When NbBiSe (C2/m) is calculated with r²SCAN, the bismuth 6s occupation number per atom is 1.8, the mean energy of the filled bismuth 6s states measured from the Fermi level is -11.15 eV, the bismuth 6p occupation number per atom is 3.1, the mean energy of the filled bismuth 6p states measured from the Fermi level is -2.89 eV, the niobium 4d occupation number per atom is 4.3 and the mean energy of the filled niobium 4d states measured from the Fermi level is -2.55 eV.
We ran r²SCAN on Sc2GaSb (Cmcm) and found that its scandium 3d occupation number per atom is 1.8, its mean energy of the filled scandium 3d states measured from the Fermi level is -1.87 eV, its gallium 4s occupation number per atom is 1.2, its mean energy of the filled gallium 4s states measured from the Fermi level is -6.35 eV, its gallium 4p occupation number per atom is 2.6 and its mean energy of the filled gallium 4p states measured from the Fermi level is -2.18 eV.
When SrHfSi2O7 (C2) is calculated with r²SCAN, the hafnium 5d occupation number per atom is 1.7, the VBM-referenced center of mass of the occupied Hf 5d partial DOS is -3.23 eV, the silicon 3p occupation number per atom is 0.9, the VBM-referenced center of mass of the occupied Si 3p partial DOS is -4.00 eV, the oxygen 2p occupation number per atom is 5.1 and the VBM-referenced center of mass of the occupied O 2p partial DOS is -2.32 eV.
We ran r²SCAN on Rb3AsF7 (P4/mbm) and found that its rubidium 4p occupation number per atom is 6.0, its VBM-referenced center of mass of the occupied Rb 4p partial DOS is -10.22 eV, its arsenic 4s occupation number per atom is 1.3, its VBM-referenced center of mass of the occupied As 4s partial DOS is -8.94 eV, its arsenic 4p occupation number per atom is 1.1 and its VBM-referenced center of mass of the occupied As 4p partial DOS is -7.69 eV.
We ran r²SCAN on La2SrO4 (Fd-3m) and found that its lanthanum 5d occupation number per atom is 1.2, its VBM-referenced center of mass of the occupied La 5d partial DOS is -1.38 eV, its lanthanum 4f occupation number per atom is 0.2, its VBM-referenced center of mass of the occupied La 4f partial DOS is -0.56 eV, its oxygen 2p occupation number per atom is 4.9 and its VBM-referenced center of mass of the occupied O 2p partial DOS is -0.91 eV.
We ran r²SCAN on Sr2GaTiS5 (Cmc21) and found that its gallium 4s occupation number per atom is 1.0, its VBM-referenced center of mass of the occupied Ga 4s partial DOS is -9.13 eV, its gallium 4p occupation number per atom is 1.7, its titanium 3d occupation number per atom is 2.6, its VBM-referenced center of mass of the occupied Ti 3d partial DOS is -2.48 eV and its sulfur 3p occupation number per atom is 5.0.
When Fe2Sm2O3Se2 (I4/mmm) is calculated with r²SCAN, the samarium 5d occupation number per atom is 1.3, the VBM-referenced center of mass of the occupied Sm 5d partial DOS is -4.32 eV, the iron 3d occupation number per atom is 6.4, the VBM-referenced center of mass of the occupied Fe 3d partial DOS is -3.14 eV, the oxygen 2p occupation number per atom is 4.9 and the VBM-referenced center of mass of the occupied O 2p partial DOS is -4.40 eV.
We ran r²SCAN on spinel Mg2GeO4 and found that its germanium 4s occupation number per atom is 0.5, its VBM-referenced center of mass of the occupied Ge 4s partial DOS is -6.79 eV, its germanium 4p occupation number per atom is 1.0, its VBM-referenced center of mass of the occupied Ge 4p partial DOS is -3.80 eV, its oxygen 2p occupation number per atom is 5.3 and its VBM-referenced center of mass of the occupied O 2p partial DOS is -1.99 eV.
We ran r2SCAN+rVV10 on PbRbSb (Pnma) and found that its rubidium 4p occupation number per atom is 6.0, its VBM-referenced center of mass of the occupied Rb 4p partial DOS is -12.56 eV, its lead 6s occupation number per atom is 1.8, its VBM-referenced center of mass of the occupied Pb 6s partial DOS is -8.57 eV, its lead 6p occupation number per atom is 2.2 and its antimony 5s occupation number per atom is 1.7.
We ran r2SCAN+rVV10 on AlGaPd2Ba2 (Ibam) and found that its gallium 4p occupation number per atom is 2.3, its mean energy of the filled gallium 4p states measured from the Fermi level is -2.95 eV, its aluminum 3p occupation number per atom is 2.2 and its mean energy of the filled aluminum 3p states measured from the Fermi level is -3.07 eV.
We ran r²SCAN on ZnRhGe (I4/mmm) and found that its germanium 4p occupation number per atom is 2.6 and its mean energy of the filled germanium 4p states measured from the Fermi level is -4.42 eV.
When U2BaO7 (I4_1/amd) is calculated with r²SCAN, the barium 5p occupation number per atom is 5.9, the VBM-referenced center of mass of the occupied Ba 5p partial DOS is -10.49 eV, the uranium 6d occupation number per atom is 1.7, the VBM-referenced center of mass of the occupied U 6d partial DOS is -3.30 eV, the uranium 5f occupation number per atom is 2.6 and the VBM-referenced center of mass of the occupied U 5f partial DOS is -1.71 eV.
We ran r2SCAN+rVV10 on Li3CeY2Te6 (C2/m) and found that its tellurium 5p occupation number per atom is 4.8 and its VBM-referenced center of mass of the occupied Te 5p partial DOS is -2.44 eV.
We ran r2SCAN+rVV10 on Pd2PtBi6 (P-31m) and found that its bismuth 6p occupation number per atom is 3.1 and its mean energy of the filled bismuth 6p states measured from the Fermi level is -2.87 eV.
When In9Au2Y3 (Immm) is calculated with r²SCAN, the yttrium 4d occupation number per atom is 2.1, the mean energy of the filled yttrium 4d states measured from the Fermi level is -2.14 eV, the gold 5d occupation number per atom is 9.6, the mean energy of the filled gold 5d states measured from the Fermi level is -5.26 eV, the indium 5s occupation number per atom is 1.1 and the mean energy of the filled indium 5s states measured from the Fermi level is -6.14 eV.
We ran r²SCAN on Pd5Zn2As (Pbam) and found that its palladium 4d occupation number per atom is 9.4, its mean energy of the filled palladium 4d states measured from the Fermi level is -3.28 eV, its zinc 3d occupation number per atom is 10, its mean energy of the filled zinc 3d states measured from the Fermi level is -7.46 eV, its arsenic 4s occupation number per atom is 1.6 and its mean energy of the filled arsenic 4s states measured from the Fermi level is -12.32 eV.